Calculated properties

A Zn atom (neighbours O at 1.90, 1.99, 2.01 and 2.02 Å; nearest metal In at 2.97 Å; 4.32 Å from the defect) at an O vacancy (charge +1; the missing O was bonded to 1 In and 2 Zn; nearest metals In at 1.9 Å, Zn at 2.4 Å, Zn at 2.7 Å, Ga at 3.2 Å and Ga at 3.4 Å) in low-density non-crystalline InGaZnO4 (mass density 4.75 g/cm³) was studied in HSE06 on r2SCAN geometries (remark: not checked against measurements; a learned potential made the glass; the isotropic part lacks core polarization; this form is never the stable one in HSE06), where its isotropic ⁶⁷Zn hyperfine coupling equals 20.4 MHz, its principal ⁶⁷Zn hyperfine value (smallest in size) equals 19.7 MHz, its principal ⁶⁷Zn hyperfine value (middle in size) equals 19.9 MHz and its principal ⁶⁷Zn hyperfine value (largest in size) equals 21.7 MHz.